First-principles data

[HSE06] Th2Pd2In (P4/mbm, No. 127), (100)-oriented surface, 7.8 Å thick: work function Φ = 3.2 eV
[PBEsol] SnNi2Se3 (P-3m1): bulk elastic modulus = 69 GPa
[HSE06] Ba2TiSnO6 (P4/mmm, No. 123): elastic stiffness constant C44 = 117.7 GPa, polycrystalline Poisson's ratio ν (Hill average) = 0.244, longitudinal wave velocity of the polycrystalline aggregate = 6.955 km/s, S-wave velocity of the polycrystalline material = 4.045 km/s, Debye temperature from elastic wave velocities = 564.2 K
[HSE06] BaSiSe3 (C2/m, No. 12), Al_Si defect, substitution level 1/8 (remark: doubtful: it includes the strain energy of another functional's geometry): substitution energy = 0.4 eV
[PET-OMat-S (machine-learned potential)] Ru4Pt3 (I4/mmm, No. 139), neutral Vac_Ru defect (site 2 of 2), 35-atom simulation cell, Ru-rich chemical potentials: formation energy E_f = 2.1 eV
[r²SCAN+rVV10] MnCo2Se6 (C2/m, No. 12), 2D sheet, layer count 2: total magnetic moment per atom = 0.3 μB per atom
[HSE06] Sr2CuP2O8 (C2/m), (001) surface, 6.3 Å film (remark: not the ground state): total magnetic moment per atom = 0.1 μB per atom
[TM] CsAuF6 (cesium hexafluoroaurate(V)) (R-3m, No. 166), (11-20)-oriented surface, 16.1 Å thick: electron affinity = 6.1 eV
[HSE06] RbK2OsO4 (I-4m2), (100) surface, 9.5 Å film: computed E_gap = 0.6 eV
[WC] Mg3RhAg2 (P4/mmm), (110) surface, 11.2 Å film: work function Φ = 3.8 eV
[r2SCAN] TiMnIrZn (F-43m), (110) surface, 8.5 Å film (remark: doubtful): DOS near E_F (about ±0.2 eV) = 0.408 states/eV per atom, near-E_F spin polarization = 22.70 %, largest single-site spin moment (m_max) = 4.087 μ_B
[HISS+SOC] GaAl3P3As, film, in (11-20) orientation,, ≈10-Å-thick layer with the outermost As substituted by N, indices in the ordered crystal's lattice basis: electron affinity = 3.5 eV
[HSE06] Cu4Zn2Sn2TeS5Se2 (P1, No. 1), intermediate pair: computed largest E_g near the Fermi energy = 1.045 eV, computed gap between the highest occupied and lowest unoccupied levels = 1.045 eV, pair binding energy (negative = bound) = 0.011 eV
[HSE06] NbVO5 (Pnma, No. 62), Zr_V defect, substitution level 1/4 (remark: doubtful): total spin magnetic moment of the cell = 0.500 μ_B, largest single-site spin moment (m_max) = 0.245 μ_B
[PET-MAD-S 1.6 (machine-learned potential)] Mg3Zn2Cd4Se9 (Cm, No. 8): S-wave velocity of the polycrystalline material = 1.989 km/s, Debye temperature from elastic wave velocities = 222.9 K
[r2SCAN] ZrPt2Si2 (P4/nmm): DOS near E_F (about ±0.4 eV) = 0.370 states/eV per atom
[HSE06] w-BN (P63mc), Sb substituting for B, 1 in 24: computed largest E_g near the Fermi energy = 3.761 eV, computed gap between the highest occupied and lowest unoccupied levels = 1.990 eV [measured: undoped BN (hexagonal, P63/mmc): band gap = 5.95 eV (single crystal, direct)]
[r2SCAN] CoPdZn2 (P4/mmm, No. 123), (110)-oriented surface, 8.2 Å thick: mean distance to the closest neighbouring atom = 2.487 Å, z_max − z_min of the slab's atomic positions = 7.008 Å, min. internuclear distance = 2.457 Å
[PBEsol] Sr3In4Ge2 (C2/m, No. 12), (010)-oriented surface, 6.9 Å thick: γ_surf = 0.8 J/m^2
[HSE06] LuPo (Fm-3m), (110) surface, 10.9 Å film: work function Φ = 3.4 eV
[HSE06+D3(BJ)] Pt5S4Se5Te (P3m1), Al substituting for Pt (site 3 of 5), 1 in 15: computed gap between the highest occupied and lowest unoccupied levels = 0.000 eV
[AM05] FeRh5Ga4 (P4/mmm, No. 123), (110)-oriented surface, 8.4 Å thick: DOS near E_F (about ±0.2 eV) = 0.521 states/eV per atom, near-E_F spin polarization = -8.08 %, largest single-site spin moment (m_max) = 3.285 μ_B
[vdW-DF-C09] Ba6Bi3O2 (I4/mmm, No. 139), neutral Vac_O defect, vs. pure elements, 33 atoms/cell (remark: doubtful: it includes the strain energy of another functional's geometry): formation energy E_f = 4.4 eV
[HSE06] ScInZnSe3 (P21/m, No. 11): computed E_gap = 1.5 eV